First-principles data

## Cu2 Ni3 Ru2 in R-3m
r2SCAN+rVV10 results
remark: doubtful: it includes the strain energy of another functional's geometry
formation energy per atom: 0.2 eV per atom

## Cu1 Li2 P1 S4 in Aem2
PET-OMat-S+D3(BJ) (machine-learned potential) results
formation energy per atom: -0.8 eV per atom

## Ir1 Ta1 Zn2 in F-43m
rVV10 results
remark: doubtful: it includes the strain energy of another functional's geometry
formation energy per atom: -0.2 eV per atom

## C1 Cr1 Mo1 N1 in P-3m1
hybrid DFT (HSE06) results
remark: doubtful: it includes the strain energy of another functional's geometry
formation energy per atom: 0.1 eV per atom

## As1 Mg6 Pd8 Sb1 in P2/m
PET-OMAD-S (machine-learned potential) results
formation energy per atom: -0.6 eV per atom

## Ag1 Cu1 Ga2 Se4 in I-4
DFT (r2SCAN) results
formation energy per atom: -0.5 eV per atom

## Ag1 Ba2 O4 in I4/mmm
DFT (LDA) results
remark: doubtful: it includes the strain energy of another functional's geometry
formation energy per atom: -2.0 eV per atom

## As2OS2 in P1, sheet, 1 layer
DFT (LDA) results
remark: doubtful: it includes the strain energy of another functional's geometry
formation energy per atom: -0.4 eV per atom